Calculated properties

crystal & space group & theory & remark & formation energy [eV/atom] \\
\hline
tetragonal Au$_{2}$CdGeTe$_{4}$ & #82 & DFT (r2SCAN) & - & -0.15 \\
La2PtZnSi2 & P-6m2 & DFT (r2SCAN) & - & -0.97 \\
cubic MnFeAl$_{2}$ & #225 & hybrid DFT (HSE06) & - & -0.10 \\
trigonal CaTlO$_{6}$Br & #149 & GAM & - & -0.37 \\
monoclinic ordered Hf$_{0.5}$Zr$_{0.5}$S$_{1.25}$Te$_{0.75}$ & #6 & r²SCAN+D3(BJ)-ATM & - & -1.54 \\
Rh3CuGa2 & P-3m1 & DFT-PBEsol & - & -0.53 \\
tetragonal YCr$_{2}$GeSi & #107 & DFT-PBEsol & not the ground state & -0.40 \\
trigonal Pd$_{9}$AlSn$_{2}$ & #164 & TM & - & -0.58 \\
orthorhombic NaAlH$_{2}$ & #63 & DFT (LDA) & doubtful: it includes the strain energy of another functional's geometry & -0.15 \\
tetragonal CaZnPb$_{2}$As$_{4}$ & #82 & AM05 & doubtful: it includes the strain energy of another functional's geometry & -0.08 \\
tetragonal LuTa$_{2}$Ru$_{3}$ & #123 & LAK & - & -0.57 \\
monoclinic SrGeAs$_{2}$O$_{8}$ & #12 & RPA@r²SCAN & - & -1.97 \\